Computed values

* Pb7S3Se4 (100) (C2/m), slab thickness = 8.6 Å: LDA (remark: doubtful: it includes the strain energy of another functional's geometry) surface energy per unit area 0.5 J m-2
* InSn3, (0001) surface slab, thickness of about 11 Å, with substitution of the outermost In by Pb: LDA work function 4.1 eV
* ScMnPd6 (P4/mmm), Ti_Mn, 1 out of 4: PBEsol mean density of states in a window of roughly ±0.4 eV centred on E_F 0.766 states/eV per atom, spin polarization near the Fermi level 6.35 %, cell spin magnetic moment 12.36 μB, largest local spin magnetic moment μ_spin 3.854 μB
* LaPdAgSn2 (P4/nmm), H_i⁰, supercell size: 30 atoms: r²SCAN+SOC mean density of states in a window of roughly ±0.4 eV centred on E_F 0.382 states/eV per atom
* ordered ZnS0.5Se0.5 (Pm), Vac_S⁰ (site 4 of 4), supercell size: 32 atoms: r²SCAN calculated largest spacing between adjacent energy levels near the Fermi level 1.914 eV, calculated energy of the lowest unoccupied state relative to the highest occupied state 1.914 eV
* AuAg3 (Cmcm), (010) surface, 9.9 Å film: PBEsol work function 4.7 eV
* PbTiO3 (C2/c), Sb_Pb (site 2 of 2), 1 out of 8: HSE06 (remark: doubtful: it includes the strain energy of another functional's geometry) energy of substitution 2.1 eV
* BaY2O2 (100) (I4/mmm), slab thickness = 7.9 Å: HSE06 work function 2.3 eV
* stannite-type Cu2HgGeTe4 (100), slab thickness = 9.2 Å: HSEsol+SOC valence band maximum below the vacuum level 5.1 eV
* Au2Ag7InSn2 (P3m1): BEEF-vdW mean density of states in a window of roughly ±0.4 eV centred on E_F 0.303 states/eV per atom
* C14 TiCr2 (P63/mmc), (10-10) surface, 12.5 Å film: LDA (remark: doubtful: it includes the strain energy of another functional's geometry) surface energy per unit area 3.3 J m-2
* Au3Cu (0001) (P63/mmc), slab thickness = 11.7 Å: PBEsol calculated band gap 0.0 eV [experimental value: bulk Au3Cu (ordered L1_2, Pm-3m): band gap 0 eV (metallic, no gap)]
* Ti3Ru (010) (Immm), slab thickness = 6.7 Å: PBEsol work function 4.5 eV
* B1 CdSe, Hg_Cd, 1 out of 16: HSE06 energy of substitution 1.0 eV
* CaHOF (100) (Pmn21), slab thickness = 5.3 Å: PBEsol electron affinity (EA) 1.4 eV
* KLa2TaO6 (C2/m), Cl_O (site 1 of 4), 1 out of 24: HSE06 calculated largest spacing between adjacent energy levels near the Fermi level 3.852 eV, calculated energy of the lowest unoccupied state relative to the highest occupied state 1.268 eV, cell spin magnetic moment 1 μB, largest local spin magnetic moment μ_spin 0.050 μB
* HfPt3Se5Te3 (P3m1), Vac_Te⁰ (site 2 of 3), supercell size: 36 atoms: r²SCAN mean density of states in a window of roughly ±0.4 eV centred on E_F 0.361 states/eV per atom
* Hf3Zr4CN6 (P1), Vac_N⁰ (site 2 of 6), supercell size: 28 atoms: PBEsol mean density of states in a window of roughly ±0.4 eV centred on E_F 0.295 states/eV per atom
* CaWO4 (I41/amd), (100) surface, 7.4 Å film: MACE-MPA-0 (machine-learned potential) surface energy per unit area 0.4 J m-2
* HfNb4N5 (100) (I4/m), slab thickness = 7.0 Å: r²SCAN+SOC surface energy per unit area 2.0 J m-2
* In2AlN2As (P3m1), Se_As, 1 out of 4: r²SCAN+SOC mean density of states in a window of roughly ±0.4 eV centred on E_F 0.064 states/eV per atom
* MgNbRuAl (110) (F-43m), slab thickness = 4.4 Å: PET-MAD-S 1.6 (machine-learned potential) surface energy per unit area 1.6 J m-2
* In4GaP4As (100) (Imm2), slab thickness = 6.2 Å: r²SCAN+D3(BJ) surface energy per unit area 0.9 J m-2
* BaI4 (P-1), (100) surface, 17.2 Å film: r²SCAN+D3(BJ)-ATM valence band maximum below the vacuum level 6.3 eV